Hg₃Sn₂Se₂Te₃ in C2/m; DFT (r2SCAN); lattice constant a 14.15 Å; lattice constant b 4.281 Å; lattice constant c 10.42 Å; density 8.255 g/cm³; mean distance to the nearest neighbour 2.941 Å; β of the conventional cell 118.4 °